DFT results

We ran DD-r2SCANH on selenium on the chlorine site (SeCl) in Rb2LiLuCl6 [Fm-3m, no. 225] (doped with 16.7% selenium) (remark: doubtful: the cells may be in different spin or electronic states, so their differences needn't come from the stated change) and found that its calculated largest gap near EF is 4.389 eV and its calculated HOMO-LUMO gap is 0.000 eV.